Calculated properties

According to DFT-HSE06, beta-bismuth tetratitanate has a shortest Ti–neighbor distance in the first coordination shell of 1.783 angstrom and a maximum distance from Ti to its first-shell neighbors of 2.269 angstrom.
At the DFT-r2SCAN level, Ti4MoWC4 (Pm) shows a shortest Ti–neighbor distance in the first coordination shell of 2.090 angstrom and a maximum distance from Ti to its first-shell neighbors of 2.188 angstrom.
At the DFT-r2SCAN level, monoclinic Ti2NbV2Fe (C2/m) shows a shortest Ti–neighbor distance in the first coordination shell of 2.842 angstrom and a maximum distance from Ti to its first-shell neighbors of 3.151 angstrom.